First-principles data

Task: estimate the DFT (r2SCAN) result for an O atom (bonded to 1 In and 2 Ga; 2.63 Å from the defect) at an O vacancy (charge +2; the missing O was bonded to 2 Ga and 1 Zn; nearest metals Zn at 1.6 Å, Ga at 2.3 Å, Ga at 2.3 Å, Ga at 2.6 Å and Ga at 3.2 Å) in amorphous form of InGaZnO₄ (remark: not checked against measurements; a learned potential made the glass; without the cell's charged background, about 0.2 eV higher per unit of positive charge; with the core hole its sign may differ).
Answer: initial-state chemical shift of the O 1s binding energy from its mean in the defect-free film 0.43 eV and defect-induced initial-state shift in the O 1s binding energy of the same atom 0.33 eV